With transition-state theory on rev-vdW-DF2//r2SCAN+rVV10, we obtain for the reaction HfCp(NMe2)3 → C11H22HfN3* + H* (by C-H scission; HfCp(NMe2)3 = (cyclopentadienyl)tris(dimethylamido)hafnium) at a full inhibitor layer of 2,2,6,6-tetramethyl-3,5-heptanedione (enol) (bound by Hthd → C11H19O2* + ½ H2; 1.9 per nm²), less one molecule per cell, on bare Ru(0001) (1.57 nm² cell, gas at 10 Pa) (remark: not checked against measurements; the inhibitors move aside, over an unknown barrier; with estimated vibrations) a Arrhenius activation energy of the reaction from the adsorbed state (250 °C) of 0.80 eV, a log10 of the rate constant of the reaction from the adsorbed state in s⁻¹ (250 °C) of 5.3, a log10 of the reverse rate constant in s⁻¹ (250 °C) of 3.5 and a log10 of the reaction probability per collision (250 °C) of -0.2.
Calculations on the reaction O-H* + MoO2Cl2 → O-MoO2Cl* + HCl at a full inhibitor layer of 1,2,4-triazole (bound by triazole + OH* → C2H2N3* + H2O; 3.4 per nm²), less one molecule per cell, on amorphous SiO2 surface with an OH density of 4.1 nm⁻² (at a gas pressure of 10 Pa, in a 1.45 nm² simulation cell) with transition-state theory on ωB97M-V//r2SCAN+rVV10 (remark: not checked against measurements; one patch of a glass that a learned potential made; the slab has a lower form; with estimated vibrations) yield a Arrhenius activation energy of the reaction from the adsorbed state (400 °C) of 1.02 eV, a log10 of the rate constant of the reaction from the adsorbed state in s⁻¹ (400 °C) of 5.6 and a log10 of the reaction probability per collision (400 °C) of -3.5.
Calculations on the reaction [C6H6N]* + Hf(MeCp)2Me(OMe) → Me* + [C6H6N]Hf(MeCp)2(OMe) (Hf(MeCp)2Me(OMe) = methoxo(methyl)bis(methylcyclopentadienyl)hafnium) at a full inhibitor layer of aniline (bound by aniline + OH* → C6H6N* + H2O; 4.2 per nm²) on amorphous HfO2 surface with an OH density of 6.7 nm⁻² (at a gas pressure of 10 Pa, in a 1.19 nm² simulation cell) with transition-state theory on ωB97M-V//r2SCAN+rVV10 (remark: not checked against measurements; a higher saddle may lie on the way; from a constrained structure, not a true saddle; one patch of a glass that a learned potential made; with estimated vibrations) yield a Arrhenius activation energy of the reaction from the adsorbed state (250 °C) of 2.50 eV, a log10 of the rate constant of the reaction from the adsorbed state in s⁻¹ (250 °C) of -13.2, a log10 of the reverse rate constant in s⁻¹ (250 °C) of -8.9 and a log10 of the reaction probability per collision (250 °C) of -24.0.
Calculations on the reaction [C8H17O3P]H* + RuO4 → [C8H17O3P]ORuO2(OH)* at a full inhibitor layer of octylphosphonic acid (bound by OctPO3H2 + NH2* → PC8H18O3* + NH3; 4.3 per nm²) on amorphous Si3N4 with 4.3×10¹⁴ cm⁻² NH2 and 4.3×10¹⁴ cm⁻² NH (at a gas pressure of 10 Pa, in a 1.16 nm² simulation cell) with transition-state theory on r2SCAN+rVV10 (remark: not checked against measurements; its edge-sharing tetrahedra may be unusually reactive; one patch of a glass that a learned potential made; the slab has a lower form; with estimated vibrations) yield a Arrhenius activation energy of the reaction from the adsorbed state (250 °C) of 0.91 eV, a log10 of the prefactor of the reaction from the adsorbed state in s⁻¹ (250 °C) of 12.4, a log10 of the rate constant of the reaction from the adsorbed state in s⁻¹ (250 °C) of 3.6, a log10 of the reverse rate constant in s⁻¹ (250 °C) of -7.2 and a log10 of the reaction probability per collision (250 °C) of -8.3.
With transition-state theory on rev-vdW-DF2//r2SCAN+rVV10, we obtain for the reaction Ru(tmm)(CO)3 → C7H5O3Ru* + H* (by C-H scission; Ru(tmm)(CO)3 = tricarbonyl(trimethylenemethane)ruthenium) at a full inhibitor layer of butanal (bound by butanal → C4H7O* + ½ H2; 5.9 per nm²) on Mo (110), bare (at a gas pressure of 10 Pa, in a 1.54 nm² simulation cell) (remark: not checked against measurements; a higher saddle may lie on the way; an unconfirmed saddle; the inhibitors move aside, over an unknown barrier; with estimated vibrations) a Arrhenius activation energy of the reaction from the adsorbed state (250 °C) of 3.20 eV, a log10 of the rate constant of the reaction from the adsorbed state in s⁻¹ (250 °C) of -20.1, a log10 of the reverse rate constant in s⁻¹ (250 °C) of 4.9 and a log10 of the reaction probability per collision (250 °C) of -35.2.
With transition-state theory on rev-vdW-DF2//r2SCAN+rVV10, we obtain for the reaction [C2H3O2]* + Hf(NMe2)4 → NMe2* + [C2H3O2]Hf(NMe2)3* (Hf(NMe2)4 = tetrakis(dimethylamido)hafnium) at a full inhibitor layer of acetic acid (bound by AcOH → C2H3O2* + ½ H2; 6.7 per nm²), less one molecule per cell, on Cu (111), bare (at a gas pressure of 10 Pa, in a 1.48 nm² simulation cell) (remark: not checked against measurements; from a constrained structure, not a true saddle; the top may be a constrained point on the way into the layer; with estimated vibrations) a Arrhenius activation energy of the reaction from the adsorbed state (250 °C) of 0.50 eV, a log10 of the rate constant of the reaction from the adsorbed state in s⁻¹ (250 °C) of 5.1, a log10 of the reverse rate constant in s⁻¹ (250 °C) of 9.0 and a log10 of the forward rate per site in s⁻¹, ignoring the reverse reaction (250 °C) of -5.3.
Calculations on the reaction [C4H11O3Si]* + Ru(tmm)(CO)3 → [C4H11O3Si]Ru(tmm)(CO)2* + CO (Ru(tmm)(CO)3 = tricarbonyl(trimethylenemethane)ruthenium) at a full inhibitor layer of butyltrihydroxysilane (bound by Si(nBu)(OH)3 → SiC4H11O3* + ½ H2; 5.6 per nm²), less one molecule per cell, on clean (100) surface of TiN (at a gas pressure of 10 Pa, in a 1.78 nm² simulation cell) with transition-state theory on r2SCAN+rVV10 (remark: not checked against measurements; from a constrained structure, not a true saddle; with estimated vibrations) yield a Arrhenius activation energy of the reaction from the adsorbed state (250 °C) of 3.93 eV, a log10 of the prefactor of the reaction from the adsorbed state in s⁻¹ (250 °C) of 11.3, a log10 of the rate constant of the reaction from the adsorbed state in s⁻¹ (250 °C) of -26.6 and a log10 of the reaction probability per collision (250 °C) of -38.8.
Calculations on the reaction Ru(EtCp)2 → C14H17Ru* + H* (by C-H scission; Ru(EtCp)2 = bis(ethylcyclopentadienyl)ruthenium) at a full inhibitor layer of 3-hexyne (bound by hexyne → C6H9* + ½ H2; 3.4 per nm²) on W (110), bare (at a gas pressure of 10 Pa, in a 1.48 nm² simulation cell) with transition-state theory on rev-vdW-DF2//r2SCAN+rVV10 (remark: not checked against measurements; an unconfirmed saddle; with estimated vibrations) yield a Arrhenius activation energy of the reaction from the adsorbed state (250 °C) of 1.72 eV, a log10 of the rate constant of the reaction from the adsorbed state in s⁻¹ (250 °C) of -4.0, a log10 of the reverse rate constant in s⁻¹ (250 °C) of 8.0 and a log10 of the reaction probability per collision (250 °C) of -16.8.
Calculations on the reaction O-H* + MoO2Cl2 → O-MoO2Cl* + HCl at a full inhibitor layer of phenol (bound by phenol + OH* → C6H5O* + H2O; 3.6 per nm²), less one molecule per cell, on amorphous Al2O3 surface with an OH density of 7.2 nm⁻² (at a gas pressure of 10 Pa, in a 1.11 nm² simulation cell) with transition-state theory on rev-vdW-DF2//r2SCAN+rVV10 (remark: not checked against measurements; one patch of a glass that a learned potential made; the slab has a lower form; with estimated vibrations) yield a Arrhenius activation energy of the reaction from the adsorbed state (400 °C) of 1.04 eV, a log10 of the rate constant of the reaction from the adsorbed state in s⁻¹ (400 °C) of 5.4, a log10 of the reverse rate constant in s⁻¹ (400 °C) of 10.0 and a log10 of the reaction probability per collision (400 °C) of -4.9.